| compound | system | theory | remark | Et − Ev (+1/0), 4H-SiC [eV] |
|---|---|---|---|---|
| C dangling bond (backed by three Si, a C adatom over a second-layer C) with added Cl near the interface of SiO2 on the polar faces of 4H-SiC | 0.4 Å into a-SiO2 from interface 1, SiO2/4H-SiC(0001) (Si face) | HSE | one site in one model; a metastable level; a lower structure may be missing; a nearby site is lower; a lower state of another sort isn't counted; this method missed its lab check | 0.12 |